Computed values

| compound | symmetry | method | result | measured |
|---|---|---|---|---|
| KSr₉Ti₆V₄N₂₀ | P1 | DFT-r2SCAN | maximum local moment m_max 0.59 μ_B; saturation magnetic polarisation Js 0.02 T; energy gain of the FM state over the most stable alternative spin configuration -67 meV per magnetic atom | - |
| CrGe₂O₆ | P4₂/mnm | r2SCAN+U | theoretical electronic band gap 0.70 eV | - |
| InGa₂AlO₆ | Pmma | DFT-r2SCAN | mass density 5.98 g/cm3; energy above the convex hull of competing phases 60 meV/atom; cohesive energy per atom 5.15 eV/atom | - |
| dialuminum triselenide (Al₂Se₃) | Pnma | r2SCAN+rVV10 | E_f -0.96 eV/atom | Al2Se3 (phase not stated): formation enthalpy -129 kcal/mol (298 K) |